Relaxed structures from a DFT study of Si substituting for Cu at the coincidence interface of Al-terminated θ-CuAl2(001) with Ta-terminated WC-type TaN(0001)

They can include metastable forms and reference structures, such as a clean host or a free molecule. Learned potentials proposed many of the starting structures, and made any amorphous part.

A slab (Al62Cu30N45SiTa60), relaxed in r2SCAN with the first 48 atoms held:
198
Lattice="6.0007 6.0007 0 -12.0015 6.0007 0 0 0 35.52" pbc="T T F"
N 1.68 2.054 13.746
N -9.531 5.256 13.701
N -1.928 5.659 13.749
N 5.671 6.046 13.747
N -4.745 6.469 13.737
N -7.523 7.259 13.728
N -5.535 9.249 13.729
N -1.137 2.862 13.8
N -3.934 3.651 13.75
N 3.668 4.057 13.757
N -6.737 4.447 13.77
N 0.883 4.844 13.791
N 2.879 6.842 13.792
N 0.071 7.654 13.776
N -2.721 8.462 13.771
Ta -2.366 4.076 15.233
Ta -5.137 4.861 15.187
Ta -7.973 5.676 15.172
Ta -0.339 6.023 15.22
Ta -10.721 6.429 15.155
Ta -3.154 6.846 15.186
Ta 1.687 8.048 15.224
Ta -8.712 8.436 15.191
Ta -3.969 9.682 15.174
Ta -6.727 10.421 15.196
Ta -1.525 1.22 15.271
Ta 0.488 3.234 15.269
Ta 2.478 5.23 15.32
Ta -5.948 7.657 15.251
Ta -1.124 8.832 15.311
Cu -6.841 4.748 17.242
Cu -3.059 8.53 17.239
Cu -9.945 7.494 17.337
Cu -5.804 11.642 17.342
Cu -2.603 2.602 17.419
Cu -0.912 4.29 17.423
Al -4.739 3.614 17.632
Al -9.335 5.018 17.601
Al -1.927 6.425 17.613
Al -4.758 6.456 17.589
Al 0.818 6.852 17.598
Al -8.035 9.699 17.561
Al -7.471 7.071 17.698
Al -5.394 9.16 17.7
Al -0.283 1.967 17.804
Al 1.44 4.119 17.8
Al 3.557 6.237 17.795
Al -1.16 8.836 18.72
Ta -1.534 1.257 6.514
Ta 0.467 3.257 6.513
Ta -2.331 4.054 6.514
Ta -5.13 4.853 6.507
Ta 2.467 5.257 6.514
Ta -7.932 5.655 6.5
Ta -0.331 6.055 6.515
Ta -10.735 6.458 6.503
Ta -3.13 6.854 6.507
Ta -5.932 7.655 6.5
Ta 1.669 8.055 6.515
Ta -8.734 8.458 6.504
Ta -1.129 8.854 6.508
Ta -3.931 9.655 6.5
Ta -6.734 10.458 6.504
N 1.665 2.059 7.98
N -1.133 2.856 7.989
N -3.932 3.654 7.987
N 3.665 4.059 7.981
N -6.732 4.454 7.979
N 0.868 4.856 7.99
N -9.534 5.257 7.973
N -1.931 5.655 7.987
N 5.665 6.059 7.98
N -4.732 6.455 7.978
N 2.867 6.856 7.99
N -7.534 7.258 7.973
N 0.069 7.655 7.988
N -2.731 8.455 7.979
N -5.534 9.258 7.973
Ta -1.528 1.251 9.416
Ta 0.472 3.252 9.416
Ta -2.326 4.05 9.415
Ta -5.126 4.849 9.405
Ta 2.473 5.251 9.417
Ta -7.927 5.65 9.396
Ta -0.326 6.05 9.416
Ta -10.729 6.452 9.399
Ta -3.126 6.85 9.405
Ta -5.927 7.65 9.397
Ta 1.674 8.05 9.416
Ta -8.729 8.452 9.401
Ta -1.125 8.849 9.409
Ta -3.927 9.65 9.396
Ta -6.729 10.452 9.401
N -9.531 5.253 10.846
N 1.668 2.058 10.859
N -1.131 2.853 10.879
N -3.93 3.651 10.87
N 3.667 4.057 10.863
N -6.73 4.449 10.861
N 0.871 4.853 10.88
N -1.928 5.653 10.87
N 5.666 6.056 10.86
N -4.731 6.454 10.858
N 2.871 6.853 10.88
N -7.53 7.255 10.851
N 0.07 7.653 10.875
N -2.726 8.454 10.861
N -5.532 9.254 10.851
Ta -1.529 1.252 12.337
Ta 0.471 3.251 12.336
Ta -2.327 4.05 12.325
Ta -5.129 4.849 12.311
Ta 2.473 5.251 12.34
Ta -7.926 5.649 12.295
Ta -0.324 6.051 12.329
Ta -10.731 6.453 12.293
Ta -3.126 6.853 12.311
Ta -5.928 7.652 12.303
Ta 1.673 8.048 12.33
Ta -8.728 8.453 12.305
Ta -1.126 8.85 12.333
Ta -3.925 9.65 12.295
Ta -6.73 10.452 12.306
Cu -9.166 8.409 19.317
Cu -6.723 10.839 19.313
Cu -3.768 1.963 19.352
Cu -6.326 5.266 19.445
Cu -0.31 5.442 19.38
Cu -3.554 7.981 19.446
Al -2.278 3.944 19.838
Al -10.614 6.301 19.903
Al -1.49 1.16 20.387
Al 0.528 3.195 20.404
Al -7.415 7.209 20.639
Al -5.468 9.132 20.64
Al -2.684 10.32 20.608
Al -5.509 3.143 20.713
Al 3.392 4.292 20.703
Al -4.247 5.933 20.664
Al 1.55 6.128 20.763
Al -1.442 7.215 20.754
Cu -9.536 8.11 21.643
Cu -6.424 11.222 21.644
Cu -3.443 2.211 21.73
Cu -6.503 5.178 21.809
Cu -0.514 5.152 21.779
Cu -3.498 8.159 21.835
Al 0.434 1.246 22.814
Al -1.457 3.158 22.948
Al -4.41 4.223 22.884
Al 1.529 4.194 22.937
Al -8.619 6.093 22.889
Al -2.533 6.1 22.915
Al 3.473 6.177 22.921
Al -1.481 9.13 22.935
Al -7.47 9.154 22.859
Al -5.565 7.245 22.985
Al 0.471 7.228 23.032
Al -4.504 10.156 23.056
Cu -9.525 8.173 24.059
Cu -6.522 11.236 24.059
Cu -3.532 2.234 24.188
Cu -6.426 5.125 24.192
Cu -0.451 5.211 24.259
Cu -3.542 8.112 24.303
Cu -5.944 8.982 24.958
Al -8.641 4.39 25.195
Al -7.624 7.077 25.228
Al -1.437 1.188 25.277
Al 0.553 3.062 25.344
Al 3.568 4.16 25.321
Al -10.534 6.205 25.25
Al 1.681 6.136 25.36
Cu -1.925 3.656 25.487
Al -2.458 6.18 25.523
Al -0.352 8.371 25.497
Al -4.398 4.287 25.555
Al -5.092 6.893 26.113
Cu -6.406 11.053 26.537
Cu -6.632 4.937 26.555
Cu -9.389 8.181 26.581
Si -3.007 8.396 26.599
Cu -3.489 2.218 26.753
Al -0.459 5.146 26.854
Al -6.885 8.694 27.385
Al 1.878 4.205 27.588
Al 3.711 6.132 27.625
Al 0.711 1.001 27.707
Al -4.436 10.345 27.727
Al -1.214 2.73 27.795
Al -8.502 6.34 27.818
Al -2.998 4.82 27.933
Al -5.321 3.427 28.102
Al 1.118 6.776 28.107
Al -1.524 7.203 28.266
Al -7.867 3.934 28.689
Al -5.991 6.054 28.732
Al -4.102 7.924 28.839

A slab (Al62Cu31N45Ta60), relaxed in r2SCAN with the first 48 atoms held:
198
Lattice="6.0007 6.0007 0 -12.0015 6.0007 0 0 0 35.52" pbc="T T F"
N 1.68 2.054 13.746
N -9.531 5.256 13.701
N -1.928 5.659 13.749
N 5.671 6.046 13.747
N -4.745 6.469 13.737
N -7.523 7.259 13.728
N -5.535 9.249 13.729
N -1.137 2.862 13.8
N -3.934 3.651 13.75
N 3.668 4.057 13.757
N -6.737 4.447 13.77
N 0.883 4.844 13.791
N 2.879 6.842 13.792
N 0.071 7.654 13.776
N -2.721 8.462 13.771
Ta -2.366 4.076 15.233
Ta -5.137 4.861 15.187
Ta -7.973 5.676 15.172
Ta -0.339 6.023 15.22
Ta -10.721 6.429 15.155
Ta -3.154 6.846 15.186
Ta 1.687 8.048 15.224
Ta -8.712 8.436 15.191
Ta -3.969 9.682 15.174
Ta -6.727 10.421 15.196
Ta -1.525 1.22 15.271
Ta 0.488 3.234 15.269
Ta 2.478 5.23 15.32
Ta -5.948 7.657 15.251
Ta -1.124 8.832 15.311
Cu -6.841 4.748 17.242
Cu -3.059 8.53 17.239
Cu -9.945 7.494 17.337
Cu -5.804 11.642 17.342
Cu -2.603 2.602 17.419
Cu -0.912 4.29 17.423
Al -4.739 3.614 17.632
Al -9.335 5.018 17.601
Al -1.927 6.425 17.613
Al -4.758 6.456 17.589
Al 0.818 6.852 17.598
Al -8.035 9.699 17.561
Al -7.471 7.071 17.698
Al -5.394 9.16 17.7
Al -0.283 1.967 17.804
Al 1.44 4.119 17.8
Al 3.557 6.237 17.795
Al -1.16 8.836 18.72
Ta -1.534 1.257 6.514
Ta 0.467 3.257 6.513
Ta -2.331 4.054 6.514
Ta -5.13 4.853 6.507
Ta 2.467 5.257 6.514
Ta -7.932 5.655 6.5
Ta -0.331 6.055 6.515
Ta -10.735 6.457 6.503
Ta -3.13 6.854 6.507
Ta -5.932 7.655 6.5
Ta 1.669 8.055 6.515
Ta -8.734 8.458 6.504
Ta -1.129 8.854 6.508
Ta -3.931 9.655 6.5
Ta -6.734 10.458 6.504
N 1.665 2.059 7.98
N -1.133 2.856 7.989
N -3.932 3.654 7.987
N 3.665 4.059 7.981
N -6.732 4.454 7.979
N 0.868 4.856 7.99
N -9.534 5.257 7.973
N -1.931 5.655 7.987
N 5.665 6.059 7.98
N -4.732 6.455 7.978
N 2.867 6.856 7.99
N -7.534 7.257 7.973
N 0.069 7.655 7.988
N -2.731 8.455 7.979
N -5.534 9.258 7.973
Ta -1.528 1.251 9.416
Ta 0.472 3.252 9.416
Ta -2.326 4.05 9.415
Ta -5.126 4.849 9.405
Ta 2.473 5.251 9.417
Ta -7.927 5.65 9.396
Ta -0.326 6.05 9.416
Ta -10.729 6.452 9.399
Ta -3.126 6.85 9.405
Ta -5.927 7.65 9.397
Ta 1.674 8.05 9.416
Ta -8.729 8.452 9.401
Ta -1.125 8.849 9.409
Ta -3.927 9.65 9.396
Ta -6.729 10.452 9.401
N -9.531 5.253 10.846
N 1.668 2.058 10.859
N -1.13 2.853 10.879
N -3.93 3.651 10.87
N 3.667 4.057 10.863
N -6.73 4.449 10.861
N 0.871 4.853 10.88
N -1.928 5.653 10.87
N 5.666 6.056 10.86
N -4.731 6.454 10.858
N 2.871 6.853 10.88
N -7.53 7.255 10.851
N 0.07 7.653 10.875
N -2.726 8.454 10.861
N -5.532 9.254 10.851
Ta -1.529 1.252 12.337
Ta 0.471 3.251 12.337
Ta -2.327 4.05 12.325
Ta -5.129 4.849 12.311
Ta 2.473 5.251 12.34
Ta -7.926 5.649 12.295
Ta -0.324 6.051 12.329
Ta -10.731 6.453 12.293
Ta -3.126 6.852 12.311
Ta -5.928 7.652 12.303
Ta 1.673 8.048 12.33
Ta -8.728 8.453 12.305
Ta -1.126 8.85 12.333
Ta -3.925 9.65 12.295
Ta -6.73 10.452 12.306
Cu -9.167 8.417 19.322
Cu -6.734 10.842 19.313
Cu -3.771 1.961 19.36
Cu -6.307 5.268 19.436
Cu -0.292 5.438 19.382
Cu -3.563 7.987 19.445
Al -2.263 3.933 19.814
Al -10.634 6.317 19.874
Al -1.5 1.161 20.394
Al 0.529 3.19 20.416
Al -8.687 4.344 20.578
Al -7.414 7.208 20.642
Al -5.478 9.14 20.641
Al -5.515 3.139 20.723
Al 3.387 4.3 20.716
Al -4.225 5.921 20.657
Al -1.449 7.201 20.742
Al 1.54 6.146 20.799
Cu -6.425 11.23 21.642
Cu -3.454 2.219 21.748
Cu -9.527 8.11 21.653
Cu -6.491 5.192 21.792
Cu -0.513 5.156 21.784
Cu -3.503 8.165 21.822
Al 0.437 1.254 22.814
Al -4.404 4.238 22.893
Al -8.602 6.093 22.915
Al -2.521 6.114 22.937
Al 3.47 6.188 22.932
Al -7.451 9.16 22.878
Al -1.502 9.16 22.883
Al -1.453 3.16 22.955
Al 1.524 4.193 22.951
Al -5.549 7.243 23.013
Al -4.51 10.164 23.049
Al 0.436 7.26 23.083
Cu -9.502 8.181 24.064
Cu -6.529 11.247 24.061
Cu -3.52 2.247 24.2
Cu -6.439 5.117 24.169
Cu -0.452 5.203 24.263
Cu -3.512 8.126 24.268
Cu -5.879 9.024 24.991
Al -8.673 4.4 25.198
Al -10.543 6.218 25.229
Al -7.561 7.099 25.24
Al -1.448 1.202 25.289
Al 0.549 3.053 25.342
Al 3.541 4.189 25.316
Al 1.644 6.18 25.386
Al -0.582 8.531 25.439
Cu -1.96 3.694 25.501
Al -4.427 4.305 25.564
Al -2.427 6.257 25.567
Al -4.971 7.005 26.198
Cu -6.627 5.016 26.543
Cu -6.441 11.076 26.544
Cu -9.373 8.178 26.57
Cu -2.874 8.43 26.601
Cu -3.489 2.241 26.799
Al -0.463 5.129 26.866
Al -6.89 8.708 27.411
Al -4.417 10.249 27.516
Al 1.866 4.183 27.592
Al 3.686 6.14 27.634
Al 0.733 0.982 27.693
Al -1.187 2.721 27.793
Al -8.476 6.352 27.829
Al -3.025 4.81 27.945
Al -5.379 3.422 28.074
Al 1.118 6.754 28.119
Al -1.508 7.171 28.265
Al -1.957 9.867 28.625
Al -5.937 6.075 28.728
Al -4.028 7.911 28.828
